Computed values

We ran PBEsol on tetragonal MnFePdNi9 in P4mm and found that its density of states within about 0.4 eV of the Fermi level is 1.190 states/eV per atom, its spin polarisation near the Fermi level is -30.87 % and its largest spin moment on one atom is 3.163 μB.

When Pt5Al7 in Amm2 is calculated with HSE12, the density of states within about 0.4 eV of the Fermi level is 0.257 states/eV per atom.

We ran r²SCAN on rhombohedral Cu6S3Se2Te in R3m and found that its density of states within about 0.4 eV of the Fermi level is 0.752 states/eV per atom.

We ran PBEsol on monoclinic Li2CaAsP in Cm (remark: doubtful: it relaxed to a cell whose proportions differ from the given one's by over 8%) and found that its density of states within about 0.4 eV of the Fermi level is 0.196 states/eV per atom and its energy relative to the I4mm order is -3.286 meV/atom.

When monoclinic Ge5Si7C4 in Pm (20 GPa) is calculated with TM, the density of states within about 0.4 eV of the Fermi level is 0.116 states/eV per atom.

When orthorhombic Nb3Ru6Ti2Al in Immm is calculated with PBEsol (remark: doubtful: the average over energy may be far from the value at the Fermi level itself, and can even change the other way), the density of states within about 0.4 eV of the Fermi level is 0.823 states/eV per atom.

When monoclinic TaVSi6C8 in Pm ([100] axis strained uniaxially by +1.5%) is calculated with optB88-vdW, the density of states within about 0.4 eV of the Fermi level is 0.240 states/eV per atom, the spin polarisation near the Fermi level is 2.29 % and the largest spin moment on one atom is 0.545 μB.

We ran SCAN on trigonal HfZrSe2Te2 in P-3m1 (-1% biaxial strain parallel to (0001)) and found that its density of states within about 0.4 eV of the Fermi level is 0.203 states/eV per atom.

When TaMo3Se6Te2 in Cm (+2% uniaxial strain along [100]) is calculated with r2SCAN+D3(BJ), the density of states within about 0.4 eV of the Fermi level is 0.376 states/eV per atom, the energy relative to the unstrained cell is 1.107 meV/atom and the uniaxial stress, positive in tension is 0.770 GPa.

When monoclinic Cu2SiTe3 in Cm is calculated with r²SCAN, the density of states within about 0.4 eV of the Fermi level is 0.315 states/eV per atom.

We ran PBEsol on monoclinic Fe2S3N in C2/m (C2/m ordered phase, 0% dissimilar pairs) and found that its density of states within about 0.4 eV of the Fermi level is 0.506 states/eV per atom, its spin polarisation near the Fermi level is -37.58 %, its largest spin moment on one atom is 1.231 μB and its energy relative to the Pm order is 42.35 meV/atom.

We ran HISS on monoclinic Pd3PtNi6 in Pm (Pm ordered phase, 54% dissimilar pairs) and found that its density of states within about 0.4 eV of the Fermi level is 0.258 states/eV per atom, its spin polarisation near the Fermi level is -20.68 % and its largest spin moment on one atom is 1.378 μB.

When tetragonal RhCo3Ni2Pt6 in I4/mmm is calculated with PBEsol, the density of states within about 0.4 eV of the Fermi level is 1.330 states/eV per atom, the spin polarisation near the Fermi level is -38.46 %, the shear modulus (Hill average) is 119.8 GPa, the Young's modulus (Hill average) is 311.0 GPa, the elastic constant C11 is 380.4 GPa and the elastic constant C12 is 226.2 GPa.

We ran HSE06 on rhombohedral YZrTiNi9 in R3m (-1% biaxial strain parallel to (0001)) and found that its density of states within about 0.4 eV of the Fermi level is 0.623 states/eV per atom, its energy relative to the unstrained cell is 2.591 meV/atom and its mean in-plane stress, positive in tension is -3.358 GPa.

When CoPtSe4 in P1 is calculated with r2SCAN+rVV10, the density of states within about 0.4 eV of the Fermi level is 0.353 states/eV per atom and the energy relative to the P2/m order is 0.074 meV/atom.

We ran HSE06 on Ti4CoNi8Al3 in P4/mmm (at 8 GPa) and found that its density of states within about 0.4 eV of the Fermi level is 0.409 states/eV per atom, its spin polarisation near the Fermi level is 21.95 % and its largest spin moment on one atom is 2.020 μB.